* fluorine-doped rutile GeO<sub>2</sub> (P42/mnm), 3.12% O-site substitution, 2.2×10²¹ cm⁻³, non-SOC calculation, ordered array of neutral impurities, host at its undoped r2SCAN lattice constants: LAK on r²SCAN geometries (remark: the same calculation in HSE06 missed its lab check) Moss–Burstein shift from rigid-band filling of the pure host to the same electron concentration 1.848 eV, electron optical mass (pristine host, rigid-band model, same carrier concentration) 0.553 m0, bare plasma energy for the same number of electrons in the rigid bands of the undoped host 2.36 eV
* GaAlAs2 (P-4m2) with Mg on 6.25% of the Ga sites (6.8×10²⁰ cm⁻³), ordered alloy, periodic array of neutral dopants, at the undoped r2SCAN lattice, no spin-orbit coupling: r2SCAN (remark: the same calculation in HSE06 missed its lab check) energy upshift ΔE of the fundamental absorption edge 0.316 eV, optical (conductivity) effective mass of holes 0.509 m0, bare plasma frequency ω<sub>p</sub> 1.36 eV